Computed values

gas-phase reaction MoF6 + Si(NH2)4 → Mo(NH2)F5 + SiF(NH2)3, second reactant: a molecular model of an amino group; surface modeled: silicon nitride
functional: transition-state theory with Eckart tunneling on PBE0-D3(BJ)//ωB97X-D3(BJ)
remark: not checked against measurements
log₁₀ of the rate coefficient in cm³ molecule⁻¹ s⁻¹ at 100 °C in the high-pressure limit: -18.7
log₁₀ of the rate coefficient in cm³ molecule⁻¹ s⁻¹ at 200 °C in the high-pressure limit: -18.0
log₁₀ of the rate coefficient in cm³ molecule⁻¹ s⁻¹ at 300 °C in the high-pressure limit: -17.6
log₁₀ of the rate coefficient in cm³ molecule⁻¹ s⁻¹ at 400 °C in the high-pressure limit: -17.2

elementary step CH$_3$CHCHC* + * → CH$_2$CHCHC* + H* on θ-CuAl$_2$(001) with Al termination
functional: harmonic transition-state theory on rev-vdW-DF2
remark: this method missed its lab check on barriers
decadic logarithm of the forward rate coefficient in s⁻¹ at 200 °C: 1.3
decadic logarithm of the forward rate coefficient in s⁻¹ at 300 °C: 3.4
decadic logarithm of the forward rate coefficient in s⁻¹ at 400 °C: 4.9
log10 of the reverse rate constant in s⁻¹ at 300 °C, per site at unit coverages: 4.7

the gas-phase reaction ZrMe4 + H2O → ZrMe3(OH) + CH4
functional: r2SCAN-D4//PBE0-D3(BJ)
remark: not checked against measurements; the reactants first form a complex; the barrier from the reactants' complex may be much higher
enthalpy of activation at 298 K (one step, relative to separated reactants): -24.5 kJ/mol

clean (110) surface of RuAl, etch step SF6(g) → F (on 1 Al) + SF5 (on 2 Ru), where the SF5 is held only through its F, with no bond from its S to the surface (SF6 breaking its S-F bond), 1.00 nm² cell
functional: r2SCAN+rVV10
remark: not checked against measurements; r2SCAN+rVV10's magnetism here may be an artefact
adsorption energy before reaction (negative if bound): -0.28 eV
reaction energy referenced to the separated reactants: -2.98 eV

In-Zn-O in the amorphous phase (In:Zn at. ratio 1:3), Zn atom (bonded to 4 O at 1.89 to 2.04 Å), defect-free, quenched sample 2
functional: LAK on r2SCAN geometries
remark: such values missed their lab check; a learned potential made the glass
C_Q(⁶⁷Zn): -22.9 MHz

cubic boron arsenide
functional: r²SCAN
isotropic on-site force constant of As: 20.2 eV/Å²

the (11-23)[1-100] symmetric tilt grain boundary in AlB2-type TiB2
functional: PBEsol + Landauer transport
remark: the same calculation in r2SCAN missed its lab check on pure metals' clean boundaries
areal resistance: 5.79 fΩ m²
average electron reflection coefficient: 64.4 %
Landauer conductance per unit area: 0.1113 ×10¹⁵ S/m²

non-crystalline HfO$_2$ with 6.7 surface OH groups per square nanometer, reaction [C2H3O2]* + HfCl4 → Cl* + [C2H3O2]HfCl3* at a full inhibitor layer of acetic acid (bound by AcOH + OH* → C2H3O2* + H2O; 6.7 per nm²), less one molecule per cell,, 1.19 nm² cell
functional: ωB97M-V//r2SCAN+rVV10
remark: not checked against measurements; an unconfirmed saddle; one patch of a glass that a learned potential made
transition-state energy relative to the separated reactants: -0.43 eV
E$_{TS}$ − E$_{IS}$, with the adsorbed state as initial state (IS): 1.38 eV

ScAl [Pm-3m], F trapped at a vacancy of Al
functional: RPBE on rescaled r2SCAN geometries
remark: not checked against measurements
log10 of the vacancy concentration per host atom required to trap 50% of the F at 100 °C: -17.0
log10 of the vacancy concentration per host atom required to trap 50% of the F at 400 °C: -9.5
log10 of the vacancy concentration per host atom required to trap 50% of the F at 800 °C: -6.1

gaseous SbH2(OEt), name: ethoxodihydridoantimony
functional: ωB97X-D3(BJ)
Hirshfeld charge on Sb: 0.35 e
Hirshfeld charge on each terminal H atom bonded to the central Sb: -0.06 e
Hirshfeld charge of the OEt ligand: -0.22 e

diffusion of self-interstitial Al in the plane of the Σ3 (112)/[1$\bar{1}$0] symmetric tilt GB in IrAl (CsCl prototype)
functional: r²SCAN
remark: not checked against measurements
migration energy along [1$\bar{1}$0]: 0.94 eV

amorphous oxide with a metal composition of In:Ga:Zn = 3:1:2, O atom (bonded to 2 In and 1 Ga; 3.13 Å from the defect) at an O vacancy (charge 0; the missing O was bonded to 3 In; nearest metals In at 1.8 Å, In at 1.8 Å, In at 2.1 Å, Ga at 3.6 Å and Zn at 3.7 Å)
functional: HSE06 on r2SCAN geometries
remark: such values missed their lab check; a learned potential made the glass
¹⁷O quadrupole coupling C_Q (eQV_zz/h): 5.39 MHz

amorphous oxide with a metal composition of In:Ga:Zn = 1:1:4, nearest metal to an H on metal at an O vacancy holding one H (charge +1)
functional: r²SCAN
remark: such values missed their lab check; a learned potential made the glass; some sites include a lasting rearrangement of the glass
upper end of the range of unsigned ⁷¹Ga quadrupole couplings C_Q at 5 such gallium sites: 30.9 MHz
1σ dispersion of the absolute quadrupole coupling constant C_Q of gallium-71 over 5 sites occupied by gallium: 7.9 MHz

hexagonal lanthanum oxide, $\mathrm{Vac_{O}}$, charge -2, spin 1, on the O site with 4 La at a mean 2.39 Å, about C3v symmetry, nucleus: O with 4 La at 2.34 to 2.43 Å, 4.64 Å from the atom with the most spin, mean of 3 alike
functional: r2SCAN on HSE06 geometries
remark: in a test radical the isotropic part was over 25% off the all-electron value
¹⁷O isotropic hyperfine coupling constant: -1.22 MHz
axial component of the ¹⁷O hyperfine tensor, (A∥ − A$_{iso}$)/2: -1.01 MHz

hydroxylated ZrO$_2$($\bar{1}$11) in the monoclinic phase, with 4.5 bridging OH/nm², reaction C3H9Si* + H2O → C3H10OSi + H* at a full inhibitor layer of (dimethylamino)trimethylsilane (bound by SiMe3(NMe2) + H* → SiC3H9* + C2H7N; 3.0 per nm²), 1.33 nm² cell, gas at 10 Pa
functional: transition-state theory on optB88-vdW//r2SCAN+rVV10
remark: r2SCAN+rVV10 missed its lab check on layers' densities and losses; a lower path may exist; with estimated vibrations
log10 k$_{fwd}$ (k$_{fwd}$ in s⁻¹, adsorbed reactant) at 250 °C: 0.6

Si-doped polar orthorhombic ZrO$_2$ (Pca2₁) with Si on 6.25% of cation sites, (111) film at -2% biaxial strain, one quasi-random Zr30Si2O64 cell, single domain, axis 1 the long one and 3 along the polarization as counted from fluorite
functional: r2SCAN+rVV10
remark: not checked against measurements; the polar phase is strongly distorted
d$_{33}$,f along the film normal: -12.99 pm/V